DFT results

Compound & Symmetry & Theory & Optical dielectric constant calculated with r2SCAN \\
\hline
orthorhombic CuCdAlS3 (copper cadmium aluminum sulfide) & C2221 & r2SCAN & 5.94 \\
tolovkite (IrSbS) & - & r2SCAN & 14.56 \\
gittinsite (ZrCaSi2O7) & - & r2SCAN & 3.17 \\
triclinic RbSnS3 (rubidium tin sulfide) & P-1 & r2SCAN & 4.82 \\
In3VO7 & Cmcm & r2SCAN & 6.09 \\
rhombohedral AuScS2 (gold scandium sulfide) & R-3m & r2SCAN & 7.16 \\
Sr4Nb2O9 & P-3c1 & r2SCAN & 3.72 \\
monoclinic Na2ZrS3 (sodium zirconium sulfide) & C2/m & r2SCAN & 5.52 \\
monoclinic Y2MoO6 (yttrium molybdenum oxide) & C2/c & r2SCAN & 4.37 \\
rhombohedral Sr7SnB6O18 & R-3 & r2SCAN & 2.97 \\
tetragonal Ag2MgSnS4 (silver magnesium tin sulfide) & P-42m & r2SCAN & 5.96 \\
orthorhombic Sn3GeO8 & Immm & r2SCAN & 4.15 \\